formula & case & theory & remark & result \\
\hline
adsorbate-free Mo (110) facet & F atom (bonded to B, and to Mo of the surface; one of 3 alike) of intact adsorbed BF3, surface coverage 0.89 nm⁻² & PBEsol ΔSCF on r²SCAN+rVV10 geometries & not checked against measurements & chemical shift of the fluorine 1s binding energy relative to fluorine bonded to boron in BF3 vapour, corrected by adding the work function of the adsorbate-free surface -3.94 eV \\
pristine NiSi(010) in the Pnma setting with b as the smallest lattice parameter & F atom (in F5Mo; bonded to Mo; one of 2 alike) of reacted MoF6 (split into F4Mo (on Ni and Si) and 2 × F (on Si)), surface coverage 0.89 nm⁻² & RPBE ΔSCF on r²SCAN+rVV10 geometries & not checked against measurements; the thin slab distorts; the surface is metastable, as it has a lower form; other products may be lower & chemical shift of the fluorine 1s binding energy relative to fluorine bonded to molybdenum in MoF6 vapour, corrected by adding the work function of the adsorbate-free surface -4.75 eV \\